First-principles data

compound & space group & case & theory & remark & Zr-rich equilibrium activation enthalpy of diffusion via V_Zr, with its most stable site as the zero of energy [eV] & equilibrium E_a for N-vacancy-assisted diffusion from the ground-state site, Zr-rich [eV] & equilibrium E_a for Zr-vacancy-assisted diffusion from the ground-state site, N-rich [eV] & N-rich equilibrium activation enthalpy of diffusion via V_N, with its most stable site as the zero of energy [eV] \\
\hline
ZrN & #225 & nickel impurity atoms dissolved, rich limits set by the pure elements or spontaneous vacancies, ignoring other compounds & optB86b-vdW on r²SCAN geometries & the same calculation in r2SCAN missed its lab check & 7.70 & 3.02 & 2.63 & 9.23 \\